Task: estimate the r2SCAN result for an O atom (of a hydroxyl; neighbours Ga at 1.92 Å (which has 5 O), Ga at 2.06 Å (5 O); H at 0.979 Å; 0.98 Å from the defect) at interstitial H (charge -1; as a hydroxyl; nearest metals Ga at 2.4 Å, Ga at 2.6 Å, Zn at 2.9 Å, In at 2.9 Å and Zn at 3.0 Å) in InGaZnO₄ in the amorphous state (remark: not checked against measurements; a learned potential made the glass; it may ionize in a larger cell; metals trap two of the electrons, and in HSE06 such forms are almost never as stable as charge +1; includes a lasting rearrangement of the glass; without the cell's charged background, about 0.2 eV higher per unit of positive charge; with the core hole its sign may differ).
Answer: ΔEB(O 1s, initial state) with respect to the pristine-film O average 1.08 eV and initial-state contribution to the O 1s binding energy shift, referenced to the same atom with no defect present 0.66 eV